Calculated properties

crystal	symmetry	case	theory	remark	result
encounter complex of NbBr₅ and (CH₃)₂NNH₂ in the gas-phase protolysis yielding Nb(CH₃N(CH₃)NH)Br₄ and HBr	-	singlet	ωB97X-D3(BJ)	-	ΔS with respect to the free reactants at 298 K and 1 bar -176.6 J/(mol K); Hirshfeld charge of the first reactant fragment -0.19 e
breaking of the Ga-As bond in a cluster model of GaAs, Ga(OH)₂(H₂O)-AsH₂, on reaction with H₃PO₄ in the aqueous phase	-	3 further explicit waters, etchant at 1 mol/L, a path on which the metal first binds the new group	ωB97M-V/SMD//B3LYP-D4	this method missed its lab check; includes the metal's uptake of water; the metal may hold too few waters	relative Gibbs energy ΔG of INT2 (bond uncleaved, incoming non-water group bound to the metal, 25 °C, separated reactants as zero) -5.3 kJ/mol
Ga₂O₃ (amorphous)	-	O atom (bonded to 3 Ga; to 4 Ga without the defect; 2.90 Å from the defect) at an O vacancy (charge +2; the missing O was bonded to 4 Ga; nearest metals Ga at 2.0 Å, Ga at 2.1 Å, Ga at 2.5 Å, Ga at 2.7 Å and Ga at 3.1 Å)	HSE06 on r2SCAN geometries	such values missed their lab check; a learned potential made the glass	oxygen-17 quadrupolar coupling C_Q 5.51 MHz
hydroxylated α-Al2O3(0001), with 15.3 bridging OH per nm²	-	Ru atom (in a molecule with no bond to the surface; bonded to 7 C) of intact adsorbed tricarbonyl(2,3-dimethylbutadiene)ruthenium, coverage 0.73 per nm²	HSE06 ΔSCF on r2SCAN+rVV10 geometries	its lab check passed, but had no case like this; its calibration, in a metal, may not carry over; less sure for a transition metal in a compound	BE(Ru 3d5/2) relative to E_vac of the surface prior to adsorption (single-line experimental calibration) 286.02 eV
gaseous Ir(SiH3)(CO)	-	name: carbonyl(silyl)iridium	binary-encounter-Bethe (BEB) theory on G0W0 levels//ωB97X-D3(BJ)	not checked against measurements	maximum total EI cross section 15.5 Å²; incident electron energy at maximum ionization cross section 68 eV
the reactant complex of the gas-phase abstraction Ga(C2H5)3 + CF3 → Ga(CH3CH)(C2H5)2 + CHF3	-	doublet	ωB97X-D3(BJ)	-	ΔS with respect to the free reactants at 298 K and 1 bar -152.6 J/(mol K); Ga–C distance for the extra bond between the two reactants 2.05 Å; Mayer bond order (MBO) of the additional Ga–C bond linking the reactants 0.83; Hirshfeld charge of the first reactant fragment 0.27 e; total spin population on the atoms of the first reactant 0.98
excess Co atom in non-crystalline ZnSnO₃	-	charge +2, mean over cells	PBEsol on r2SCAN geometries	not checked against measurements; a learned potential made the glass; an electronic state is unsure; charge or spin leaves the guest in some cells	diffusion barrier for 10 Å of travel starting at the global-minimum site 2.21 eV
the reaction chd* → cyclo[CH2CHCHCHCHCH]* + H* on Ir(111) precovered with 6.8 Cl per nm²	-	1.03 nm² cell, chd: 1,3-cyclohexadiene	harmonic transition-state theory on optB88-vdW//rev-vdW-DF2	the same calculation in rev-vdW-DF2 missed its lab check on clean surfaces' barriers; the barrier may be too high, as the path starts above the reactants' lowest state; the layer rearranges into a higher form than its reference, and a lower one may exist; any barrier to entering the layer is left out; may be too fast, as any rise to the separated fragments isn't counted	log10(reaction probability per collision from the gas) at 300 °C, site blocking by the layer ignored -1.5
protonolysis intermediate (PtF₆ + CH₃OH → Pt(CH₃O)F₅ + HF, gas phase)	-	triplet, whose only reacting bonds are the old Pt-F and the new H-F	ωB97X-D3(BJ)	-	H–F distance (bond formed in the reaction) 0.95 Å; Mayer bond order of the H–F bond formed in the reaction 0.89
amorphous-phase HfOF₂	-	reaction Hf* + F* + SiH4(g) → HfH* + SiH3F(g) at a top Hf atom (originally bonded to 6 F), 1.39 nm² cell	r2SCAN+rVV10	not checked against measurements; one site of one small amorphous model	ΔE_rxn for the ligand-uptake step 1.11 eV
diamond cubic Si	Fd-3m	interstitial Cu, charge 0, spin 1/2, about Td symmetry, nucleus: Cu with 10 Si at 2.42 to 2.76 Å, part of the defect and with the most spin	HSE	probably depends on the cell's size	Voronoi spin population of the atom 0.105 electrons; l = 0 projected spin population in the atom's PAW sphere 0.054 electrons; p contribution to the site's PAW-sphere spin magnetisation 0.002 electrons; d-orbital spin population in the atom's PAW sphere -0.009 electrons
MgO (magnesia)	-	complex of a Sc-on-Mg substitution and a B-on-Mg substitution, charge 0	r²SCAN	-	Bader charge of one O atom 1.8 Å from the defect center -1.53 e; Bader charge of one O atom 2.0 Å from the defect center -1.55 e; Bader charge of one O atom 2.3 Å from the defect center -1.71 e; Bader charge of one Mg atom 2.3 Å from the defect center 1.66 e; Bader charge of one O atom 2.4 Å from the defect center -1.61 e; Bader charge of one Mg atom 2.4 Å from the defect center 1.67 e